Within HSE06, LaPdMnGe2 in I-4m2 (-1% biaxial strain in the (110) plane) is found to have a net moment of 0.88 μB/atom.